With HISS, we obtain for C$_{16}$H$_{6}$F$_{4}$N$_{2}$O$_{2}$ (#14) (at 4 GPa) a calculated lowest direct band-gap energy E$_{dir}$ of 1.893 eV.